| Compound | Space group | Theory | N(E_F) [per eV per atom] |
|---|---|---|---|
| orthorhombic intermetallic Ca2ZnBi2 | Ibam, #72 | r²SCAN+rVV10 | 0.066 |
| monoclinic YIn2GeTe4 | P2/m, #10 | r²SCAN+rVV10 | 0.37 |
| monoclinic intermetallic Ca5GaBi6 | C2/m, #12 | r²SCAN+rVV10 | 0.43 |
| tetragonal intermetallic EuBi2 | I41/amd, #141 | r²SCAN+rVV10 | 0.47 |
| orthorhombic intermetallic MgPdGa | Pnma, #62 | r²SCAN | 0.29 |
| orthorhombic intermetallic La6RhIn3 | Pnnm, #58 | r²SCAN | 0.78 |
| tetragonal HoNiSb2 (holmium nickel antimonide) | P4/nmm, #129 | r²SCAN | 0.53 |
| tetragonal HfTiPd2Cu2In2 | P-4m2, #115 | r²SCAN | 0.42 |
| rhombohedral Cr2GeVTe6 | R3, #146 | r²SCAN+rVV10 | 0.37 |
| Ti6CP2 | C2/m | r²SCAN | 0.70 |
| orthorhombic intermetallic NbRu6Al5 | Cmmm, #65 | r²SCAN | 0.69 |
| orthorhombic intermetallic Zr2TiRh5 | Pbam, #55 | r²SCAN | 0.45 |
| tetragonal Sc2Co5SiB2 | P4/mbm, #127 | r²SCAN | 0.25 |
| monoclinic Sr2MnCmO6 | P21/c, #14 | r²SCAN+U | 0.31 |
| monoclinic intermetallic HfPdAu6 | C2/m, #12 | r²SCAN | 0.41 |
| hexagonal intermetallic Mg6CoIn2 | P-62m, #189 | r²SCAN | 0.38 |